DFT results

Within DFT-r2SCAN, rhombohedral MoZrSi2 [R-3m] is found to have a density of states within about 0.2 eV of the Fermi energy of 0.572 states/eV per atom, an average electron speed at the Fermi level of 3.701 10⁵ m/s, a Hill shear modulus of 53.44 GPa, a polycrystalline Young's modulus (Hill) of 142.8 GPa, an elastic tensor component C11 of 223.1 GPa and an elastic tensor component C12 of 93.17 GPa.
Within PET-OMAD-S (machine-learned potential), alpha-copper gallium oxide (pressure: 20 GPa) is found to have a Hill shear modulus of 46.45 GPa, a polycrystalline Young's modulus (Hill) of 131.2 GPa, an elastic tensor component C11 of 330.4 GPa, an elastic tensor component C12 of 158.2 GPa, an elastic tensor component C13 of 178.0 GPa and an elastic tensor component C33 of 680.8 GPa.
Within DFT-PBEsol, trigonal Cd2ZnBa3 [P-3m1] is found to have a density of 5.626 g/cc, a mean nearest-neighbour (NN) spacing of 3.535 Å, a unit cell dimension a of 5.804 Å, a unit cell dimension c of 7.104 Å, a mean separation ⟨d⟩ between cadmium and its 8 closest neighbors of 3.562 Å and a mean separation ⟨d⟩ between zinc and its 8 closest neighbors of 3.538 Å.
trigonal ZnCdO2 [P3m1] was studied in DFT-PBEsol, where its mean atomic volume equals 13.9 A^3/atom.